Computed values

## Ni8Ge2B3 in Pmmn
DFT-r2SCAN results
shear modulus: 91 GPa
elastic modulus (E): 240 GPa

## SrPd3As2 in C2/m
DFT-r2SCAN results
shear modulus: 38 GPa
elastic modulus (E): 100 GPa